First-principles data

| crystal | space group | case | method | remark | result |
|---|---|---|---|---|---|
| lone V atom on a substrate-free pristine GaSe single layer | - | where it lands, in a periodic sheet of 64 atoms | HSE06+rVV10 on r²SCAN+rVV10 geometries | - | highest occupied level relative to vacuum on the atom side -3.74 eV; LUMO energy relative to the vacuum level on the atom's side -3.28 eV |
| β-Ga2O3 | - | substitutional Mn on the Ga site, in its lowest form at each charge | HSE | not checked against measurements | (0/-) CTL above the VBM 3.37 eV; ∂(ε(0/-1) − E_VBM)/∂P 38 meV/GPa; d(EC − ET)/dp, 0/-1 level 9 meV/GPa |
| amorphous InGaZnO4 with 6.9 OH per nm² | - | F atom (bonded to In of the surface; F-surface In 2.09 Å) of reacted ClF3 (split into ClF2O (with O from the slab, on In) and F (on In)), coverage 0.86 per nm² | HSE06 ΔSCF on r²SCAN+rVV10 geometries | not checked against measurements; one small patch, and a learned potential made the glass; the surface is metastable, as it has a lower form; other products may be lower | ΔEB(F 1s) vs. the mean for inequivalent Cl-bound F in ClF3(g) -5.40 eV |
| gaseous tetraisopropoxohafnium (Hf(OiPr)4) | - | Hf atom (bonded to 4 O), isolated molecule | RPBE ΔSCF on r²SCAN+rVV10 geometries | its lab check passed, but lacked some of these elements; its calibration, in a metal, may not carry over; less sure for a transition metal in a compound | Hf 4f7/2 CEBE (vs. vacuum, calibrated to one measured line) 20.92 eV |
| clean α-Al2O3(1-102) surface | - | etch step HCl(g) → Cl (on 1 Al) + H (on 1 O) (HCl splitting its H-Cl bond, starting over Al and O), 1.22 nm² cell | rev-vdW-DF2//r²SCAN+rVV10 | not checked against measurements | ΔE_ads before reaction (negative if bound) -0.47 eV; reaction energy relative to the separated reactants -1.87 eV |
| alpha-quartz GeO2 | P3121 | substitutional B on the O site | DD-RSH-CAM | a charge may not be stable; a further charge may be stable | q_min (lowest stable charge state) -3 e |
| antipolar Pbca ZrO2 (201) slab in vacuum (5 cation layers) | - | indexed on a 10.1 × 5.3 × 5.1 Å cell, bare | r²SCAN+rVV10 | not checked against measurements; it may have no barrier to the lower form; only metastable; the k-mesh can miss a band edge | χ (from bulk CBM, face with higher E_vac) 2.62 eV; bulk-referenced electron affinity (lower-vacuum-level side) 2.33 eV |
| solid Mo(C5Me5)(NtBu)Cl2 | - | molecular crystal, space group P212121, 4 formula units per primitive cell | r²SCAN+rVV10//rev-vdW-DF2 | the same calculation in rev-vdW-DF2 missed its lab check on differences between like compounds | sublimation energy excluding zero-point and thermal contributions 117.8 kJ mol⁻¹; sublimation enthalpy at 298 K, estimated as the static lattice energy magnitude minus 2RT 112.9 kJ mol⁻¹ |
| acid hydrolysis of the Sc–O bond in the Sc2O3 cluster model ScF2(H2O)-OSc(OH)2(H2O) by aqueous H3O⁺ | - | 3 further explicit waters, etchant at 1 mol/L, hydrolysis | LC-ωPBE-D3(BJ)/SMD//B3LYP-D4 | this method missed its lab check; the metal has fewer neighbors than in many solids, so may react far more easily than its film; the metal may hold too few waters; ωB97M-V's barriers on metals are below measured ones; forms with a further bridge, which can be much lower, were left out | overall free-energy barrier ΔG‡ (25 °C, largest climb from the reactants or any earlier minimum) 51.7 kJ mol⁻¹; log10 of the Eyring rate constant per bond (s⁻¹) at 25 °C and 1 M etchant 3.7 |
| MeNH2 adsorbed on α-quartz SiO2(0001) with 9.7 geminal silanols per nm² | - | coverage 0.70 per nm², intact | ωB97M-V//r²SCAN+rVV10 | the same calculation in r2SCAN+rVV10 missed its lab check | E_ads (negative for stable adsorption) -0.61 eV |
| Si(100)-(2×1), with one OH and one H on each dimer, and every OH on the same side of the row | - | etch step (*Si)2(*SiH)Si(OH) + H2O(g) + H2O(g) → (*Si)2Si(OH)2 + *SiH2 + H2O(g) (H2O breaking the Si-Si dimer bond, with a second H2O as the proton's relay), 1.18 nm² cell | HSE06-D3(BJ)//r²SCAN+rVV10 | not checked against measurements | combined adsorption energy of the two reactant molecules before reaction (negative = exothermic) -1.33 eV; ΔE_rxn (separated reactants → separated products) -0.90 eV; reaction energy from the separated reactants to the adsorbed products, before desorption -1.20 eV; energy of the desorbed gaseous product relative to its adsorbed state 0.30 eV |
| B at the coincidence-site-lattice interface Rh(111)/bcc Ta(110) | - | one solute atom per 0.75 nm², matched at 6:5 surface cells, rotated by 19.5°, Ta strained by -0.4% and -2.4% | r²SCAN | this method missed its lab check; an idealized interface, with no sites tried inside the Ta; the host has moments that may be an artifact; the conductor would break within itself first | Rice-Wang change in work of separation per solute atom, solute on the Ta fracture surface (negative if embrittling) 0.37 eV; ΔW_sep (solute on the Ta fracture surface) 0.08 J/m² |